Q: What does HSE06 give for P at the S position in B1 Na1 S2 (R-3c) (Wyckoff position 18e at (0.88, 0, 0.25))?
A: The transition level above valence band (+1/0) is 0.56 eV, the transition level below conduction band (+1/0) is 2.93 eV, the transition level above valence band (0/-1) is 1.04 eV and the transition level below conduction band (0/-1) is 2.45 eV.